the Wulff shape of polar orthorhombic (Pca21) HfO2, polar axis c, bare, built from the faces (001), (010), (011), (100), (101), (110), (111)
functional: r²SCAN+rVV10
remark: not checked against measurements
area share of the (101) faces: 0.0 %